Calculated properties

In3ScAl2N6 (#157) was studied in PET-MAD-S 1.6 (machine-learned potential), where its wavenumber of the lowest-lying optical phonon at the Brillouin zone centre (negative if imaginary) equals 134.3 cm⁻¹.

Within DFT-PBEsol, ordered Mg0.25Cd0.5Zn0.25Se (#38) is found to have a wavenumber of the lowest-lying optical phonon at the Brillouin zone centre (negative if imaginary) of 36.91 cm⁻¹.